Computed values

cubic Cu₂CoSn (Fm3̄m, no. 225), at 8 GPa
functional: r²SCAN
remark: doubtful: the run may have ended in a false, metastable or unconverged electronic or spin state
density of states within about 0.2 eV of the Fermi energy: 0.829 states/eV per atom
mean Fermi speed: 3.432 10⁵ m/s
electron spin polarization in an energy window around EF: -65.38 %
largest local magnetic moment (spin contribution): 1.392 μ_B